DFT results

[r2SCAN+rVV10] Al2O3(0001) (α phase, clean surface), surface Al atom (bonded to 3 O and H; 0.3 Å above the adsorbate-free surface's top heavy atom) beside intact adsorbed BH3, coverage 0.73 per nm²: d_min(Al–O) = 1.69 angstrom, largest bonded Al–O distance = 1.79 angstrom, d_Al-H = 1.72 angstrom